First-principles data

Na3In3SeS5 (space group P31m), at 1.5 GPa | DD-r²SCANH | computed bandgap energy: 3.48 eV
Al4FeNi3 (space group P4/mmm) | vdW-DF-C09 | computed bandgap energy: 0.00 eV
Lu2Sr3O5Te (space group P4/mmm) | r²SCANh | computed bandgap energy: 3.24 eV
Cd3Se2Te (space group P3m1), -1.5% biaxial strain parallel to (0001) | MGGAC | computed bandgap energy: 1.26 eV
In4As3Bi (space group P-43m) | HSE | computed bandgap energy: 0.00 eV
CdAs2O6 (space group P-31m) | GW (G₀W₀@r²SCAN) | computed bandgap energy: 4.65 eV
GeSi5C6 (space group P3m1) | GFN1-xTB (tight binding) | computed bandgap energy: 2.27 eV
BaSrTe2 (space group R-3m) | HSE | computed bandgap energy: 2.37 eV
CaNiZn (space group Imma), on the lattice of CaNiAu | MS-PBEl | computed bandgap energy: 0.00 eV
NbRb3SeTe3 (space group R3m), -1.2% biaxial strain parallel to (0001) | GW (G₀W₀@r²SCAN) | computed bandgap energy: 2.61 eV
PdSe2 (space group Pa-3), at 16 gigapascals | DFT-LDA | computed bandgap energy: 0.00 eV; vs measured: PdSe2 (orthorhombic, Pbca): band gap 0.4 eV (polycrystal, thermal gap, p-type)
B1 AlAs | HSE | computed bandgap energy: 0.00 eV; vs measured: AlAs (F-43m): band gap 2.16 eV (approximate)